Calculated properties

DFT (LDA) run on CoNiGeSi(010) surface in Pmc21, no. 26, 11.6 Å thick (remark: doubtful: it includes the strain energy of another functional's geometry) finished: surface energy = 2.5 J/m2
DFT (LDA) run on LiNiO2 in C2/m, (100) surface, 7.1 Å film (remark: doubtful: it includes the strain energy of another functional's geometry) finished: surface energy = 1.6 J/m2
DFT-PBEsol run on InGaN2 in Pmc21, (010) surface, 5.8 Å film finished: surface energy = 1.5 J/m2
SevenNet-l3i5 (machine-learned potential) run on CsSrBr3(001) surface in Pnma, no. 62, 16.2 Å thick finished: surface energy = 0.2 J/m2
MACE-MPA-0 (machine-learned potential) run on alpha-cristobalite-like CO2(101) surface in P41212, no. 92, 9.9 Å thick finished: surface energy = -0.3 J/m2
DFT-PBEsol run on RuCoNi(010) surface in P21/m, no. 11, 3.8 Å thick finished: surface energy = 2.9 J/m2
DFT-PBE run on WMoGeSi3(010) surface in Amm2, no. 38, 9.2 Å thick finished: surface energy = 2.0 J/m2
DFT-PBE run on wurtzite InSb in P63mc, (11-20) surface, 11.4 Å film (remark: doubtful: it includes the strain energy of another functional's geometry) finished: surface energy = 0.3 J/m2
DFT-PBE run on Pb2SeTe(11-20) surface in R-3m, no. 166, 6.6 Å thick (remark: doubtful: it includes the strain energy of another functional's geometry) finished: surface energy = 0.4 J/m2
DFT (LDA) run on rock-salt PbS(001) surface, 11.7 Å thick finished: surface energy = 0.3 J/m2
DFT (LDA) run on Sc2GaN3 in I4/mmm, (001) surface, 13.2 Å film (remark: doubtful: it includes the strain energy of another functional's geometry) finished: surface energy = 1.3 J/m2
PET-MAD-S 1.6 (machine-learned potential) run on TaNbAsP in Imm2, (010) surface, 8.5 Å film finished: surface energy = 2.6 J/m2
DFT-r2SCAN run on IrSi(001) surface in P213, no. 198, 7.1 Å thick (remark: doubtful: it includes the strain energy of another functional's geometry) finished: surface energy = 1.4 J/m2
PET-OMat-S (machine-learned potential) run on B2 FeCo in Pm-3m, (110) surface, 11.9 Å film finished: surface energy = 2.3 J/m2
MACE-MPA-0+D3(BJ) (machine-learned potential) run on chalcopyrite AgInS2(110) surface, 8.2 Å thick finished: surface energy = 0.6 J/m2
DFT-r2SCAN run on β-Sn(001) surface in I41/amd, no. 141, 8.7 Å thick finished: surface energy = 0.6 J/m2 [experiment: Sn (I41/amd): mean surface energy = 0.685 J/m² (in Sn vapour, wire stretching)]